First-principles data

compound & space group & system & method & distance from the Si atom to its nearest neighbour, Ga (charge +2) [Å] & distance from the Si atom to its nearest neighbour, Ga (charge 0) [Å] \\
\hline
ordered Ga$_{0.875}$Al$_{0.125}$As & F$\bar{4}$3m, cubic & silicon interstitial ($\mathrm{Si_{i}}$), alloy with ordered site occupancies & DD-RSH-CAM & 2.64 & 2.27 \\